{"formula": "Ag2InBS4", "sg": "I-4, #82", "case": "(100) surface, 11.1 Å thick film", "xc": "r2SCAN+D4", "ionization potential [eV]": 5.12}